Computed values

transition-state theory on ωB97M-V//r2SCAN+rVV10 with a CCSD(T) cluster correction predicts that the etch step (*CH2)SiF2(CH3) + HF(g) + H2O(g) → *CH3 + H2O(g) + SiF3(CH3)(g) (HF breaking the last Si-C back bond, with H2O as the proton's relay) on OH-terminated α-cristobalite SiO2(101) (4.9 single silanols/nm²) (1.63 nm² supercell) (remark: r2SCAN+rVV10 missed its lab check on barriers) has a log10 k (k in s⁻¹) at 25 °C, starting from the adsorbed state of -23.8, a log10 k (k in s⁻¹) at 250 °C, starting from the adsorbed state of -8.5 and a log10 k (k in s⁻¹) at 600 °C, starting from the adsorbed state of -0.3.